Computed values

With DFT-PBEsol, we obtain for isolated Ti_ad on Au(111) (biaxial tension, ε = 3%) (remark: not checked against measurements; the adatom is metastable, as it's lower once it enters or rearranges the surface; functionals disagree on its spin) an activation energy for adatom hopping along the easiest direction of 0.256 eV and an adatom–surface atom exchange barrier, E$_{ex}$ of 0.077 eV. Calculations on a single Rh adatom on Zr(0001) with DFT-PBEsol (remark: the same calculation in r2SCAN+rVV10 missed its lab check on barriers; the adatom is metastable, as it's lower once it enters or rearranges the surface) yield an activation energy for adatom hopping along the easiest direction of 0.423 eV. With RPBE, we obtain for a single ruthenium adatom on platinum (111) subjected to 1.5% in-plane biaxial compression (remark: not checked against measurements) an activation energy for adatom hopping along the easiest direction of 0.200 eV. With rev-vdW-DF2, we obtain for a single Re adatom on bare RuAl(110) (remark: the same calculation in r2SCAN+rVV10 missed its lab check on barriers) an activation energy for adatom hopping along the easiest direction of 1.462 eV. With RPBE, we obtain for isolated Ag_ad on Ru(0001) (biaxial tension, ε = 3%) (remark: not checked against measurements) an activation energy for adatom hopping along the easiest direction of 0.060 eV. With DFT-PBEsol, we obtain for an individual Bi atom on the (110) surface of Rh (remark: the same calculation in r2SCAN+rVV10 missed its lab check on barriers) an activation energy for adatom hopping along the easiest direction of 0.547 eV, an E$_a$ for hopping along the second-fastest diffusion direction of 1.424 eV and an adatom–surface atom exchange barrier, E$_{ex}$ of 1.202 eV. With HSE06//r2SCAN+rVV10, we obtain for a single Bi adatom on monolayer 1T-PtSe2 (remark: the same calculation in r2SCAN+rVV10 missed its lab check on barriers) an activation energy for adatom hopping along the easiest direction of 0.155 eV. Calculations on a single W adatom on Al(111) with Mn in a quarter of its top layer with RPBE (remark: not checked against measurements; the search for paths was incomplete; a lower site may have been missed; the adatom is metastable, as it's lower once it enters or rearranges the surface; the adatom is partly embedded, or the surface buckles under it; the added element's arrangement is assumed) yield an activation energy for adatom hopping along the easiest direction of 2.525 eV and an adatom–surface atom exchange barrier, E$_{ex}$ of 0.306 eV. Calculations on a single Ti adatom on clean GaAs(110) with r2SCAN+rVV10 (remark: this method missed its lab check on barriers; the adatom is metastable, as it's lower once it enters or rearranges the surface; it may sink or react before it hops; it lies within the top layers, so is no ordinary adatom; functionals disagree on its spin) yield an activation energy for adatom hopping along the easiest direction of 0.751 eV and an E$_a$ for hopping along the second-fastest diffusion direction of 1.172 eV. With rev-vdW-DF2, we obtain for a single Hf adatom on clean NiAl(110) (remark: the same calculation in r2SCAN+rVV10 missed its lab check on barriers) an activation energy for adatom hopping along the easiest direction of 0.652 eV and an E$_a$ for hopping along the second-fastest diffusion direction of 0.841 eV. With rev-vdW-DF2, we obtain for atomic Ga on a single PtS$_2$ sheet (1T polytype, isolated adatom) (remark: the same calculation in r2SCAN+rVV10 missed its lab check on barriers) an activation energy for adatom hopping along the easiest direction of 0.127 eV. Calculations on a single Y adatom on θ-TaN(0001), with a full layer of NH in the places of the next N with rev-vdW-DF2 (remark: the same calculation in r2SCAN+rVV10 missed its lab check on barriers; it has partly or wholly broken a bond of the surface; an idealized termination) yield an activation energy for adatom hopping along the easiest direction of 1.393 eV. Calculations on an isolated Sb atom on a single WSe$_2$ layer with DFT-PBEsol (remark: the same calculation in r2SCAN+rVV10 missed its lab check on barriers; a closer site of lower spin may have been missed) yield an activation energy for adatom hopping along the easiest direction of 0.038 eV. Calculations on an individual Ni atom on the (100) surface of Mo with DFT-PBEsol (remark: the same calculation in r2SCAN+rVV10 missed its lab check on barriers) yield an activation energy for adatom hopping along the easiest direction of 1.083 eV. With RPBE, we obtain for an isolated Zn adatom on clean β-Mo$_2$N(001) (remark: the same calculation in r2SCAN+rVV10 missed its lab check on barriers) an activation energy for adatom hopping along the easiest direction of 0.450 eV and an E$_a$ for hopping along the second-fastest diffusion direction of 0.479 eV. With DFT-PBEsol, we obtain for a single aluminum adatom on silver (111) subjected to 1.5% in-plane biaxial compression (remark: not checked against measurements) an activation energy for adatom hopping along the easiest direction of 0.071 eV.